First-principles data

We ran HSE06 on a C interstitial in baddeleyite (zirconium oxide) (μ_tot(q = -3) = 1 μB, μ_tot(q = -4) = 0 μB, q = -4 in a metastable atomic configuration) (remark: one charge is never the lowest (negative U); the same atoms are lower as another defect; the host also self-traps holes; such barriers missed their lab check, and real ones can be far lower) and found that its Marcus hole-capture barrier, q = -4 is 1.55 eV.
We ran HSE06 on a Pt interstitial in diamond cubic silicon (overall spin moment 1 μB when the defect charge is +1, 0 μB when it is 0) (remark: from an extrapolated curve; such barriers missed their lab check, and real ones can be far lower) and found that its activation barrier for capture of an electron at charge +1, Marcus model is 2.49 eV, its classical thermal barrier for hole capture from the 1D configuration-coordinate model, starting charge state 0 is 0.01 eV and its Marcus hole-capture barrier, q = 0 is 0.01 eV.
We ran HISS on C at the O position next to P at the Si position in quartz (silicon dioxide) [P3₂21] (μ_tot(q = +2) = 1 μB, μ_tot(q = +1) = 2 μB, q = +1 in a metastable atomic configuration) (remark: one charge is never the lowest (negative U); it has rearranged away from the named sites; a lower electronic state was found; the pair isn't bound at some charges; the carrier changes its orbital on the way; one vibration describes it poorly; such barriers missed their lab check, and real ones can be far lower) and found that its activation barrier for capture of an electron at charge +2, Marcus model is 0.40 eV.
We ran HISS on Pt on Al's site in alpha-Al2O3 [R-3c] (net spin 2 μB at charge -1 and 1 μB at charge -2) (remark: one charge is never the lowest (negative U); such barriers missed their lab check, and real ones can be far lower) and found that its activation barrier for capture of an electron at charge -1, Marcus model is 0.03 eV.
When C at the O position next to a H interstitial in β-gallia (3-fold Ga-coordinated O site, mean distance 1.91 Å, total magnetic moment 0 μB for q = +1 and 1 μB for q = 0, metastable configuration for q = +1) is calculated with r²SCAN (remark: a lower electronic state was found; one charge is never the lowest (negative U); one vibration describes it poorly; the host also self-traps holes; from an extrapolated curve; such barriers missed their lab check, and real ones can be far lower), the Marcus hole-capture barrier, q = 0 is 0.12 eV.
We ran DD-r²SCAN on Ag at the In position in bixbyite indium sesquioxide [Ia3̄] (6-fold O-coordinated In site, mean distance 2.18 Å, total magnetic moment 1 μB for q = +1 and 0 μB for q = 0, metastable configuration for q = 0) (remark: a lower electronic state was found; such barriers missed their lab check, and real ones can be far lower) and found that its activation barrier for capture of an electron at charge +1, Marcus model is 0.36 eV.
When Mg at the Hf position next to a H interstitial in HZO [Pc] (overall spin moment 0 μB when the defect charge is +1, 1 μB when it is 0) is calculated with DD-r²SCAN (remark: one charge is never the lowest (negative U); one vibration describes it poorly; the host also self-traps holes; from an extrapolated curve; such barriers missed their lab check, and real ones can be far lower), the Marcus hole-capture barrier, q = 0 is 0.29 eV.
When F on C's site next to interstitial F in 4H-SiC [P63mc] (on the quasi-cubic site of C, net spin 0 μB at charge +2 and 1 μB at charge +1) is calculated with r²SCAN (remark: such barriers missed their lab check, and real ones can be far lower), the activation barrier for capture of an electron at charge +2, Marcus model is 0.58 eV.